Within HSE06 ΔSCF, a Si atom (bonded to 4 Si at 2.36 to 2.53 Å; 4.2 Å from the defect's centre; 7.1 Å into the Si from the interface) at interstitial H (charge -1; 8.5 Å into the Si from the interface) in a stack of Si(111)–SiO2 interface (remark: atoms' shifts narrowly missed their lab check; one small model of the interface; the frozen core made Si's shifts 12% too large in test molecules) is found to have a Si 2p chemical shift relative to the same atom in the absence of the defect of -0.80 eV.
A Si atom (bonded to 3 O at 1.61 to 1.66 Å and 1 Si at 2.41 Å; 1.3 Å from the defect's centre; 3.6 Å into the amorphous SiO2 from the interface at the Si face (0001) of 4H-SiC) at an O vacancy (charge +2; 2.7 Å into the amorphous SiO2 from the interface at the Si face (0001) of 4H-SiC) in a stack of 4H-SiC slab with SiO2-covered polar surfaces was studied in HSE06 ΔSCF (remark: atoms' shifts narrowly missed their lab check; one small model of the interface; the frozen core made Si's shifts 12% too large in test molecules; includes this model's interface dipole; not converged with the cell's size), where its Si 2p binding energy minus its average over interior sites of the 4H-SiC without the defect equals 1.90 eV.